First-principles data

r2SCAN+rVV10 gives the etch step (*N)2(*NH)SiF + HF(g) → (*N)(*NH)SiF2 + *NH (HF breaking the Si-N back bond (to *N)) on a-Si3N4 surface at coverages of 4.3 nm⁻² for NH2 and 4.3 nm⁻² for NH (cleavage of the 1.78 Å bond of the Si initially coordinated by F at 1.61 Å and N at 1.70, 1.78 and 1.82 Å, cell area 1.16 nm²) (remark: one patch of a glass that a learned potential made; one site of one small amorphous model; the surface is metastable, as it has a lower form) a change in zero-point energy from the separated reactants to the transition state of 0.04 eV.